AsNi₂O₈P (space group Imm2, #44) / PBEsol (remark: doubtful: the cell and its end members may not have kept one structure) / formation energy referenced to the I41md phases of NiAsO₄ and NiPO₄: 4.164 meV per atom